DFT results

At the HSE03+SOC level, trigonal Al3PdAg (#156) (remark: doubtful: it includes the strain energy of another functional's geometry) shows an energy of mixing from Ag2Al3 and Pd2Al3 in the P-3m1 structure of -43.26 meV/atom.

At the HSE03+SOC level, rhombohedral Al9PdAg5 (#146) (remark: doubtful: it includes the strain energy of another functional's geometry) shows an energy of mixing from Ag2Al3 and Pd2Al3 in the P-3m1 structure of -13.42 meV/atom.

According to TM, AgPd5Al9 (R3) (remark: doubtful: it includes the strain energy of another functional's geometry) has an energy of mixing from Ag2Al3 and Pd2Al3 in the P-3m1 structure of -18.74 meV/atom.